Simulation summary

Crystal  Symmetry  System  Method  Remark  Result  expt.
monoclinic Zn2MgC3N6  C2/m  -  DFT (r2SCAN)  -  volume 11 Å^3/atom  -
stannite SnCdCu2Se4  I-42m  ε = +4.5% along [001], all other strain components zero  DFT (PBEsol)  -  E(ε) − E(0) 11.49 meV per atom; uniaxial stress (tension positive) 3.340 GPa  -
rhombohedral Mg2Rh6CaSr3  R3m  -  DFT (PBEsol)  -  E_form -0.3 eV per atom  -
tetragonal Cd4SSe2Te  P4mm  -  DFT (PBEsol)  -  softest optical mode frequency at q = 0 (negative if unstable) 27.39 cm-1  -
V8SiGe3  P422  -  TM  -  E_form -0.4 eV per atom  -
tetragonal TiCs2Br5I  I4mm  +0.5% (110) biaxial strain  r2SCANh+SOC  -  calculated band gap Eg 1.9 eV  -
Ge2Te3  R-3m  -  DFT (r2SCAN)  -  calculated band gap Eg 0.0 eV  -
cubic InIrNbLi  F-43m  -  BEEF-vdW  -  E_form -0.4 eV per atom  -
triclinic RbCs3As4H4  P1  pressurized to 1 GPa  hybrid DFT (HSE06)  -  volume 27 Å^3/atom  -
cubic PtCr3N  Pm-3m  -  optB88-vdW  not the ground state; doubtful; without LO-TO splitting  ω_max(Γ) 654 cm-1  -
In3Al3NP5  P3m1  -  r2SCANh  -  calculated Eg^dir 0.378 eV  -
wurtz-kesterite ZnCu2SiS4  -  -1.2% (100) biaxial strain  DD-r2SCANH  -  calculated band gap Eg 3.3 eV  unstrained ZnCu2SiS4 (α, orthorhombic): band gap 3.04 eV